Si(100)-(2×1) with Cl-saturated dimers (1 Cl on each dimer Si), one impact of a neutral 50 eV Ar atom, incident at 55° from the normal, on a line that passes 1.76 Å from Cl 1.9 Å above the top and 0.50 Å from Cl 1.9 Å above the top, slab at 0 K, depths below the host's highest atom, negative above it
functional: r2SCAN molecular dynamics
remark: one trajectory, not a mean
potential energy gained by the system at time 26.6 fs: 2.88 eV
potential energy gained by the system at time 31.1 fs: 7.90 eV
potential energy gained by the system at time 37.6 fs: 21.65 eV
potential energy gained by the system at time 66.6 fs: 7.99 eV
potential energy gained by the system at time 99.3 fs: 16.48 eV
potential energy gained by the system at time 121.6 fs: 22.02 eV

clean W(110) surface, one impact of a neutral 25 eV Ar atom, normally incident, aimed 1.57 Å from one top-layer W atom and 1.69 Å from another, substrate temperature 0 K, depths relative to the highest substrate atom, negative above it
functional: r2SCAN molecular dynamics
remark: one trajectory, not a mean
potential energy gained by the system at time 35 fs: 17.48 eV
potential energy gained by the system at time 61.9 fs: 9.29 eV
potential energy gained by the system at time 78.2 fs: 11.21 eV
potential energy gained by the system at time 91.7 fs: 12.09 eV
potential energy gained by the system at time 117.5 fs: 12.27 eV
potential energy gained by the system at time 130.5 fs: 13.74 eV